DFT results

- Ta2WTe [P4/nmm]: GGA-PBE formation energy per atom -0.1 eV atom⁻¹
- InLaBa2O5 [#111]: r²SCAN formation energy per atom -2.7 eV atom⁻¹
- lead bromoiodide (PbIBr) [#62]: r²SCAN+rVV10 formation energy per atom -0.9 eV atom⁻¹
- LaWN3 [Pna21]: HSE formation energy per atom -1.0 eV atom⁻¹
- Mn2Cs3Cl9 [#1]: r²SCAN+U+rVV10 formation energy per atom -1.8 eV atom⁻¹
- MoO2F2 [Fmm2]: r²SCAN+D4 formation energy per atom -2.4 eV atom⁻¹; vs lab value: MoO2F2 (phase not stated): formation enthalpy = -1200 kJ/mol (298 K)
- α-quartz GeO2 [P3121]: r²SCAN+rVV10 formation energy per atom -1.8 eV atom⁻¹; vs lab value: formation enthalpy = -132.6 kcal/mol (hexagonal)
- YC2O4Br3 [C2/m]: r²SCAN+rVV10 formation energy per atom -1.6 eV atom⁻¹
- K3SiF7 [#148]: GGA-PBE formation energy per atom -3.0 eV atom⁻¹
- bismuth trioxide (Bi2O3) [#167]: r²SCAN+rVV10 formation energy per atom -1.3 eV atom⁻¹; vs lab value: Bi2O3 (monoclinic, P21/c): formation enthalpy = -574 kJ/mol (298 K)
- Cr2NiS4 [#141]: r²SCAN formation energy per atom -0.9 eV atom⁻¹
- In2Cd3S6 [#156]: r²SCAN+rVV10 formation energy per atom -0.7 eV atom⁻¹